Calculated properties

| crystal | case | functional | remark | lower bound on log10 of the ratio of uptake rates, W(110) to Si₃N₄, at 350 °C | upper limit of log10 of the uptake rate on W(110) over that on Si₃N₄ at 350 °C |
|---|---|---|---|---|---|
| bare W(110) versus amorphous Si3N4 with 4.3 NH2 and 4.3 NH per nm² | initial uptake of Mo(CO)6 after the inhibitor butanal (100 Pa; a full layer wherever it stays), precursor at 10 Pa | transition-state theory on optB88-vdW//r2SCAN+rVV10 (no better than guessing on published processes) | r2SCAN+rVV10 missed its lab check on sticking probabilities; first steps on ideal surfaces, not a film's selectivity; one patch of a glass that a learned potential made; the limits are for a further step that takes 1 s or no time; the slab has a lower form; this approach missed its lab check on selectivity; uptake on W(110) is rough | -6.9 | -5.1 |